r2SCAN meta-GGA run on H at the Σ5 (001) twist grain boundary in bcc Mo, interstitial, 1.01 solute atoms per nm² finished: shortest H–Mo interatomic distance = 2.06 angstrom, Bader-analysis charge state of the hydrogen solute (negative = electrons gained) = -0.46 e, solute-induced expansion normal to the boundary (relative to the clean boundary) = 0.02 angstrom